{"compound": "intermediate that forms as H3PO4 cleaves the Zn–Se bond of an aqueous Zn(OH)(H2O)2-SeH cluster representing ZnSe", "system": "3 further explicit waters, etchant at 1 mol/L, a path on which the metal first binds the new group; at this point: with the bond whole and a new group other than water on the metal", "method": "ωB97M-V/SMD//B3LYP-D4", "Wiberg index of the scissile Zn–Se bond to the leaving group": 0.38, "intrinsic atomic orbital partial charge on the central zinc atom [e]": 1.47, "partial charge on the leaving selenium from intrinsic atomic orbital analysis [e]": -0.74}